Calculated properties

When the reaction CH3F* → CH3* + F* on Al-terminated Al3Ta(110) is calculated with r2SCAN+rVV10//rev-vdW-DF2 (remark: the same calculation in rev-vdW-DF2 missed its lab check), the reaction barrier measured from the adsorbed reactant is 0.52 eV and the apparent activation energy relative to the gas-phase reactant is 0.20 eV.